Li at the Σ3 (111)[1-10] symmetric tilt grain boundary in bcc Mo, substituting for Mo 1.9 Å from the boundary plane, one solute atom per 0.69 nm² / r2SCAN meta-GGA (remark: this method missed its lab check) / solute segregation energy, referenced to a substitutional site in bulk Mo (negative values favour segregation): -0.18 eV